Simulation summary

[r2SCAN+rVV10] BiScTe3 [C2/m]: heat of formation = -0.8 eV atom⁻¹
[DFT-HSE06] SrCoO2F [P2_1]: net magnetization = 0.0 μ_B/atom
[DFT-r2SCAN] Ba6Hf3TaMoTcO18 [P6_3mc]: maximum local magnetic moment = 1.37 μB, μ_0M_s = 0.00 T, E(lowest non-FM order) − E(FM) = -63 meV per magnetic atom
[DFT-r2SCAN] SrSi8 [P-3m1], (01-12) surface: surface energy γ = 1.0 J/m²
[r2SCAN+rVV10] (3 1 0) Tl2BeSnTe4 surface [I-42m]: surface energy γ = 0.4 J/m²
[DFT-r2SCAN] VMo2Ge2 [P4/mbm]: maximum local magnetic moment = 1.58 μB, μ_0M_s = 0.00 T, unsigned degree of spin polarisation at E_F = 0.00 %, E(lowest non-FM order) − E(FM) = -45 meV per magnetic atom
[DFT-r2SCAN] (1 3 0) chlorine pentafluoride surface [I4] (remark: perhaps lowered by a distortion): surface energy γ = 0.0 J/m²
[DFT-HSE06] ZnMoN2 [R3m]: computed band gap = 0.8 eV
[r2SCAN+rVV10] Bi2Mg10Te7 [Imm2]: shear modulus = 14 GPa, Young's modulus = 37 GPa
[r2SCAN+rVV10] AlCO4 [P-1]: heat of formation = -2.1 eV atom⁻¹
[DFT-r2SCAN] Ba2GaO3 [P2_1]: cell volume per atom = 19 Å^3/atom
[the RPA on formation and cohesion (on r2SCAN's orbitals)] ZrPS4Cl [P-1]: RPA cohesive energy = 4.07 eV atom⁻¹
[DFT-r2SCAN] Y2TiN2 [P4/nmm]: D_calc = 5.42 g/cm³, decomposition energy ΔE_d (compound minus competing phases) = 59 meV/atom, atomisation energy per atom = 6.05 eV atom⁻¹, density of states at the Fermi level = 0.36 per eV per atom
[r2SCAN+rVV10] Ta3Ni4WTe4 [P2/m]: shear modulus = 27 GPa, Young's modulus = 70 GPa
[DFT-r2SCAN] austenitic Ni2FeGa: D_calc = 8.68 g/cm³, decomposition energy ΔE_d (compound minus competing phases) = 29 meV/atom, atomisation energy per atom = 4.44 eV atom⁻¹, density of states at the Fermi level = 0.92 per eV per atom
[r2SCAN+U] Cs3Fe3Os4O16 [P-43m]: cell volume per atom = 20 Å^3/atom
[r2SCAN+U] rhodochrosite (MnCO3) [R-3c]: maximum local magnetic moment = 4.31 μB, μ_0M_s = 0.00 T, E(lowest non-FM order) − E(FM) = -11 meV per magnetic atom [experiment: ordered moment 5 μB (calcite, for Mn)]
[DFT-r2SCAN] La2YRhO6 [Pmn21]: heat of formation = -3.0 eV atom⁻¹
[DFT-r2SCAN] (5 0 2) SrPdSi surface [P2_13]: WF = 3.4 eV
[DFT-r2SCAN] MgBe6C2N2 [R-3m]: heat of formation = -0.7 eV atom⁻¹
[r2SCAN+rVV10] Y2Ni2S5 [Pnma]: cell volume per atom = 18 Å^3/atom
[DFT-r2SCAN] Au2TiSi [Pmmn]: net magnetization = 0.0 μ_B/atom
[r2SCAN+rVV10] IrMo3Te5 [P-1]: heat of formation = -0.3 eV atom⁻¹
[DFT-HSE06] sodium cobalt oxide [Pna2_1]: maximum local magnetic moment = 2.85 μB, μ_0M_s = 0.00 T, E(lowest non-FM order) − E(FM) = -174 meV per magnetic atom
[r2SCAN+rVV10] NiAu4S3 [C2/m]: net magnetization = 0.0 μ_B/atom
[DFT-r2SCAN] Ba3ScRhBi4 [P2_12_12_1]: heat of formation = -0.8 eV atom⁻¹
[DFT-r2SCAN] BeZrTe [P-3m1]: cell volume per atom = 22 Å^3/atom
[r2SCAN+rVV10] Tl4O(CO3) [Pc]: heat of formation = -1.0 eV atom⁻¹
[PBEsol+DMFT at 600 K with a fixed double counting] Fe10AlB3 [Fm-3m]: magnetic-ion PDOS normalized to the total DOS at the poorer DMFT gap edge (0 when the gap is absent or determined by a wide band) = 0.00 %
[DFT-r2SCAN] ZrNbO4 [I4_1md]: net magnetization = 0.2 μ_B/atom
[r2SCANh] Mn2TcO6 [P-31m]: net magnetization = 0.0 μ_B/atom
[DFT-r2SCAN] MnIr2B [R3m]: cell volume per atom = 12 Å^3/atom